At the DFT (r2SCAN) level, In2TeS4 in I4/m shows a static dielectric constant of 17.2.